Calculated properties

According to PBEsol on HSE06 geometries, Au on Hf's site in monoclinic HfO2 (P21/c) (charge +2, spin 1/2, about C1 symmetry, nucleus: Hf with 7 O at 2.02 to 2.24 Å, 2.15 Å from the atom with the most spin) (remark: the isotropic part lacks core polarization) has an isotropic hyperfine coupling constant of ¹⁷⁷Hf of -13.2 MHz and a ¹⁷⁷Hf anisotropic hyperfine parameter b (A∥ = a + 2b) of -0.47 MHz.